1. Zr(NMe2)4 adsorbed on α-quartz SiO2(0001) with 9.7 geminal silanols per nm², coverage 0.70 per nm², reacted: ZrC8H25N4 (with H from the surface, on O): ωB97M-V//r2SCAN+rVV10 (remark: the same calculation in r2SCAN+rVV10 missed its lab check; other products may be lower) energy of reactive adsorption from the gas phase, negative for exothermic adsorption -2.27 eV
2. PCl3 on the hydroxylated (-111) facet of monoclinic-phase ZrO2 bearing 4.5 bridging OH nm⁻², coverage 0.75 per nm², reacted: split into PCl (on O) and 2 × Cl (on Zr), 2 P-Cl bonds opened: rev-vdW-DF2//r2SCAN+rVV10 (remark: not checked against measurements; other products may be lower) energy of reactive adsorption from the gas phase, negative for exothermic adsorption -1.72 eV
3. SiMe3Cl adsorbed on bare θ-TaN(0001), ending in Ta, coverage 1.12 per nm², reacted: split into SiC2H6 (on Ta), CH3 (on Ta) and Cl (on Ta), 1 Si-C and 1 Si-Cl bonds opened: vdW-DF2 (remark: the same calculation in r2SCAN+rVV10 missed its lab check; the surface is metastable, as it has a lower form; other products may be lower) energy of reactive adsorption from the gas phase, negative for exothermic adsorption -1.87 eV
4. AlMeCl2 adsorbed on bare W(110), coverage 0.88 per nm², reacted: split into AlCH3 (on W) and 2 × Cl (on W), 2 Al-Cl bonds opened: r2SCAN+rVV10 (remark: this method missed its lab check; counts from the monomer, though the vapour can be largely dimers; other products may be lower) energy of reactive adsorption from the gas phase, negative for exothermic adsorption -3.61 eV
5. CF2 precursor or reactant on an unpassivated β-Ga2O3(010) surface, coverage 0.73 per nm², reacted: split into CF (on Ga and O) and F (on Ga), 1 C-F bond opened: RPBE-D3//r2SCAN+rVV10 (remark: not checked against measurements; the surface is metastable, as it has a lower form; other products may be lower) energy of reactive adsorption from the gas phase, negative for exothermic adsorption -3.85 eV
6. GaEt3 adsorbed on hydroxylated wurtzite ZnO(0001), with 5.6 bridging OH per nm², coverage 0.92 per nm², reacted: split into GaC4H10 (on O) and C2H5 (on Zn), 1 Ga-C bond opened: RPBE-D3//r2SCAN+rVV10 (remark: not checked against measurements; the slab has an unscreened polarization field; other products may be lower) energy of reactive adsorption from the gas phase, negative for exothermic adsorption -2.48 eV
7. pyridine adsorbed on Ir(111), with a quarter layer of O in fcc hollows (2×2), coverage 0.98 per nm², reacted: split into C5H4N (on Ir and O) and H (on Ir), 1 C-H bond opened: vdW-DF2 (remark: not checked against measurements; other products may be lower) energy of reactive adsorption from the gas phase, negative for exothermic adsorption -1.26 eV
8. NH2/Ge(100)-(2×1)-Cl (one Cl bonded to each dimer atom), coverage 0.78 per nm², reacted: its N on 2 Ge, inserted into a surface bond, and in the surface 1 Ge-Ge bond opened: HSE06-D3//r2SCAN+rVV10 (remark: not checked against measurements; electrons probably enter the slab's conduction band, so it's sensitive to the cell and method; other products may be lower) energy of reactive adsorption from the gas phase, negative for exothermic adsorption -1.86 eV
9. OH on the clean Ti-terminated TiN(111) surface, coverage 1.08 per nm², reacted: split into O (on Ti) and H (on Ti), 1 O-H bond opened: RPBE (remark: the same calculation in r2SCAN+rVV10 missed its lab check; the slab's magnetism is unchecked; other products may be lower) energy of reactive adsorption from the gas phase, negative for exothermic adsorption -6.78 eV
10. ClF3 adsorbed on AlN(0001) with NH2 on 3/4 of the top Al atoms and NH3 on the remaining 1/4, coverage 1.00 per nm², reacted: split into F2Cl (unbound) and F (on H), 1 Cl-F bond opened: RPBE-D3//r2SCAN+rVV10 (remark: not checked against measurements; the slab has an unscreened polarization field; other products may be lower) energy of reactive adsorption from the gas phase, negative for exothermic adsorption -3.42 eV
11. acetic acid adsorbed on aminated monoclinic HfO2(001), with 3.8 bridging NH2 and 3.8 bridging OH per nm², coverage 0.95 per nm², reacted: split into C2H3O2 (on Hf) and H (on N), 1 O-H bond opened: ωB97M-V//r2SCAN+rVV10 (remark: not checked against measurements; the surface is metastable, as it has a lower form; other products may be lower) energy of reactive adsorption from the gas phase, negative for exothermic adsorption -1.87 eV
12. H2S on clean Ta(110), coverage 0.81 per nm², reacted: split into S (on Ta) and 2 × H (on Ta), 2 S-H bonds opened: r2SCAN+rVV10 (remark: this method missed its lab check; other products may be lower) energy of reactive adsorption from the gas phase, negative for exothermic adsorption -6.14 eV
13. RuO4 adsorbed on Si(111), with one H on each top Si atom, coverage 0.87 per nm², reacted: split into Ru (on Si), 2 × OH (with H from the surface, on Si) and 2 × O (on Si), 4 Ru-O bonds opened: HSE06-D3//r2SCAN+rVV10 (remark: not checked against measurements; other products may be lower) energy of reactive adsorption from the gas phase, negative for exothermic adsorption -6.74 eV
14. B2H6 adsorbed on bare NiAl(110), coverage 1.08 per nm², reacted: split into B2H5 (on Al and Ni) and H (on Ni), 2 B-H bonds opened: r2SCAN+rVV10 (remark: this method missed its lab check; other products may be lower) energy of reactive adsorption from the gas phase, negative for exothermic adsorption -1.61 eV
15. atomic N on rutile SnO2(110) with no coadsorbates, coverage 0.78 per nm², reacted: NO (with O from the surface, on Sn): r2SCAN+rVV10 (remark: not checked against measurements; depends on the slab's thickness; other products may be lower) energy of reactive adsorption from the gas phase, negative for exothermic adsorption -2.01 eV
16. hexafluorobutadiene adsorbed on bare RuAl(110), coverage 1.00 per nm², reacted: split into 3 × F (on Al and Ru) and C4F3 (on Al and Ru), 3 C-F bonds opened: r2SCAN+rVV10 (remark: this method missed its lab check; other products may be lower) energy of reactive adsorption from the gas phase, negative for exothermic adsorption -6.18 eV